Computed values

crystal	space group	functional	remark	mixing energy relative to TaCo2 and TaRu2 in the Fd-3m structure [meV/atom]
Ta2CoRu3	R-3m	PET-OMat-S (machine-learned potential)	doubtful: the cell and its end members may not have kept one structure	-12.33